{"formula": "amorphous SiO2 surface with OH at an areal density of 4.1 nm⁻²", "case": "C atom (in C3H7ClSi; bonded to 3 H and C) of the adsorbed product of the step O-H* + O-Si(nPr)Cl2* → (O)2Si(nPr)Cl* + HCl (earlier: Si(nPr)Cl3 binds at O-H and loses Cl as HCl), adsorbate coverage of 0.69 per nm²", "xc": "PBEsol ΔSCF on r2SCAN+rVV10 geometries", "remark": "its lab check passed, but had no case like this; one small patch, and a learned potential made the glass; the surface is metastable, as it has a lower form; the product may have lower forms", "C 1s XPS binding energy referred to the vacuum level of the surface before adsorption and calibrated to a single measured peak [eV]": 290.34}
{"formula": "bare Ru(0001)", "case": "C atom (bonded to H and 2 C, and to 2 Ru of the surface; one of 2 alike) of intact adsorbed RuCp2, coverage 0.99 per nm²", "xc": "PBEsol ΔSCF on r2SCAN+rVV10 geometries", "remark": "its lab check passed, but had no case like this; partly dissociated, with a bond stretched by over 18%; at best metastable, as a reacted form is lower", "Fermi-referenced C 1s XPS binding energy calibrated to a single measured peak [eV]": 284.73}